Simulation summary

LAK + Landauer transport gives interstitial C at the asymmetric 40.5° grain boundary (5 -14 3)/(-5 -13 6) (Σ23) in bcc Mo (site ranked 8 of 82 from the most stable by a learned potential, 0.66 solute atoms per nm²) (remark: the same calculation in r2SCAN missed its lab check on pure metals' clean boundaries) a specific resistance added to the clean boundary's of 0.081 fΩ m², a specific resistance of 1.06 fΩ m², a mean electron reflection probability (incident from the (5 -14 3) grain) of 55.7 %, a mean electron reflection probability (incident from the (-5 -13 6) grain) of 54.9 % and a Landauer conductance per area of 0.5238 ×10¹⁵ S/m².